C16 Li1 Ta8 Tm7 (space group P$\bar{1}$)
functional: r2SCAN
mass density: 11.64 g cm⁻³
energy relative to competing phases: 88 meV/atom
DOS at the Fermi level: 0.26 per eV per atom

tetragonal Y$_{2}$Ge$_{2}$O$_{7}$
functional: r2SCAN
mass density: 5.01 g cm⁻³
energy relative to competing phases: 8 meV/atom
cohesive energy E$_{c}$: 6.11 eV per atom

Rb3Br2Cl (space group P-3m1)
functional: r2SCAN+rVV10
mass density: 3.85 g cm⁻³
energy relative to competing phases: 7 meV/atom
cohesive energy E$_{c}$: 3.20 eV per atom

Cr1 Ir17 La27 (space group P1)
functional: r2SCAN
mass density: 9.67 g cm⁻³
energy relative to competing phases: 43 meV/atom
cohesive energy E$_{c}$: 5.80 eV per atom
DOS at the Fermi level: 0.76 per eV per atom

Ru1 Sc1 Sn1 (space group I4/mmm)
functional: r2SCAN
mass density: 7.19 g cm⁻³
energy relative to competing phases: -69 meV/atom
cohesive energy E$_{c}$: 5.16 eV per atom
DOS at the Fermi level: 0.26 per eV per atom

As1 La5 Se4 (space group I4/mmm)
functional: r2SCAN+rVV10
mass density: 6.36 g cm⁻³
energy relative to competing phases: 6 meV/atom
cohesive energy E$_{c}$: 5.71 eV per atom
DOS at the Fermi level: 0.53 per eV per atom

Al2 Fe3 (space group R$\bar{3}$m)
functional: r2SCAN
mass density: 5.43 g cm⁻³
energy relative to competing phases: 133 meV/atom
cohesive energy E$_{c}$: 4.34 eV per atom
DOS at the Fermi level: 0.45 per eV per atom

Li2BaMnV2O8 (space group P-3)
functional: r2SCAN+U
mass density: 4.15 g cm⁻³
energy relative to competing phases: -2 meV/atom

Nb1 Ti35 (space group P$\bar{6}$m2)
functional: r2SCAN
mass density: 4.70 g cm⁻³
energy relative to competing phases: 32 meV/atom
cohesive energy E$_{c}$: 4.71 eV per atom
DOS at the Fermi level: 0.88 per eV per atom

Cd1 I6 Tl4 (space group P4/mnc)
functional: r2SCAN+rVV10
mass density: 6.94 g cm⁻³
energy relative to competing phases: -13 meV/atom
cohesive energy E$_{c}$: 2.48 eV per atom

In1 Se3 (space group P1)
functional: r2SCAN
mass density: 4.79 g cm⁻³
energy relative to competing phases: 56 meV/atom
cohesive energy E$_{c}$: 2.87 eV per atom

Pt2 S3 Tl1 (space group P$\bar{3}$m1)
functional: r2SCAN+rVV10
mass density: 8.96 g cm⁻³
energy relative to competing phases: -34 meV/atom
cohesive energy E$_{c}$: 4.47 eV per atom

In3 N4 Sc1 (space group Cm)
functional: r2SCAN
mass density: 6.04 g cm⁻³
energy relative to competing phases: 78 meV/atom

LiHgPS4 (space group I-4)
functional: optB86b-vdW
mass density: 3.76 g cm⁻³
energy relative to competing phases: 16 meV/atom

C5 Ni2 U4 (space group Pmmm)
functional: r2SCAN
mass density: 12.49 g cm⁻³
energy relative to competing phases: 30 meV/atom
cohesive energy E$_{c}$: 6.54 eV per atom
DOS at the Fermi level: 0.60 per eV per atom

Pb1 S2 Y4 (space group Cmcm)
functional: r2SCAN
mass density: 5.88 g cm⁻³
energy relative to competing phases: 26 meV/atom
cohesive energy E$_{c}$: 5.16 eV per atom
DOS at the Fermi level: 0.79 per eV per atom

Cu3 Ga8 Pd1 (space group Pm$\bar{3}$m)
functional: MS2
mass density: 7.38 g cm⁻³
DOS at the Fermi level: 0.29 per eV per atom

witherite (BaCO3) (space group Pnma)
functional: r2SCAN
mass density: 4.30 g cm⁻³
energy relative to competing phases: -391 meV/atom
cohesive energy E$_{c}$: 6.09 eV per atom
experimental value: density 4.3 g/cm³ (synthetic)

Al3 Ca2 Pt4 (space group Cmce)
functional: r2SCAN
mass density: 9.76 g cm⁻³
energy relative to competing phases: 9 meV/atom
cohesive energy E$_{c}$: 5.29 eV per atom
DOS at the Fermi level: 0.34 per eV per atom

kesterite Cu$_{2}$ZnSnSe$_{4}$ (space group I$\bar{4}$)
functional: r2SCAN
mass density: 5.63 g cm⁻³
energy relative to competing phases: 6 meV/atom
cohesive energy E$_{c}$: 3.30 eV per atom
experimental value: density 5.67 g/cm³

O5 Si2 Sr1 (space group P$\bar{1}$)
functional: r2SCAN+rVV10
mass density: 4.23 g cm⁻³
energy relative to competing phases: 62 meV/atom
cohesive energy E$_{c}$: 6.38 eV per atom

O6 Te1 Tm2 (space group P4$_{2}$/mnm)
functional: HSE06
mass density: 7.94 g cm⁻³
energy relative to competing phases: 53 meV/atom

Os4 Zr11 (space group Fm$\bar{3}$m)
functional: r2SCAN
mass density: 9.58 g cm⁻³
energy relative to competing phases: 6 meV/atom
cohesive energy E$_{c}$: 6.67 eV per atom
DOS at the Fermi level: 0.80 per eV per atom

Br12 Co1 Sc7 (space group R$\bar{3}$)
functional: r2SCAN+rVV10
mass density: 4.22 g cm⁻³
energy relative to competing phases: -12 meV/atom
cohesive energy E$_{c}$: 4.28 eV per atom